First-principles data

1. Se4Sn3(110) (C2/m, No. 12), 3.8 Å film: SevenNet-0 (machine-learned potential) specific surface energy 0.20 J/m^2
2. Au2CuSc3(101) (P4/mmm, No. 123), 6.3 Å film: r2SCAN meta-GGA specific surface energy 1.51 J/m^2
3. CuGaU(10-10) (P63/mmc, No. 194), 11.9 Å film: PET-OMat-S (machine-learned potential) specific surface energy 1.29 J/m^2
4. Al2Ge4Sr3(110) (C2/m, No. 12), 7.9 Å film: MACE-MPA-0+D3(BJ) (machine-learned potential) specific surface energy 0.89 J/m^2